Calculated properties

hydroxylated m-HfO<sub>2</sub>(-111) slab carrying 2.3 terminal OH and 2.3 bridging OH groups per square nanometre, reaction O-H* + O-SiH2(NEt2)* → (O)2SiH2* + HNEt2 (later ligand exchange; following O-H* + SiH2(NEt2)2 → O-SiH2(NEt2)* + HNEt2; the grafted Si is bonded to one O of the surface), 1.31 nm² cell | r2SCAN+rVV10 (remark: other bonds change too; charges from the smooth valence density) | Bader charge on the reacting Hf atom in the transition state 2.62 e | Bader charge on the reacting H atom in the transition state 0.58 e | Bader charge on the reacting Si atom in the transition state 2.96 e | Bader charge on the reacting N atom in the transition state -1.41 e